First-principles data

CuBiO2 (space group P21/m) was studied in r2SCAN+rVV10, where its ΔE relative to Pma2 equals -231.0 meV atom⁻¹.